{"compound": "interstitial F in amorphous InGaZnO4", "system": "at a site where it rests at charge -1 as a fluoride ion, with F bonded to Ga at 2.02 Å, In at 2.22 Å, Zn at 2.29 Å, Fermi level at the conduction band minimum, against ½F2", "method": "r²SCAN", "remark": "a learned potential made the glass; not checked against measurements; one site in one model", "E_form, charge state -1 [eV]": -2.80}